Calculated properties

A lead atom occupying an aluminum lattice site (next to 4 Ag and 8 Al) in Al₅Ag₆ [#8] (site fraction 1/15) was studied in r²SCAN+SOC, where its density of electronic states g(E) within roughly 0.4 eV on either side of the Fermi level equals 0.306 states/eV per atom.